First-principles data

Al2GaInAs3Sb [P2_1, No. 4] (at 4.5 GPa) was studied in PBEsol, where its maximum first-shell Al–neighbour separation r_max equals 2.580 angstrom and its relative volume change equals -6.029 %.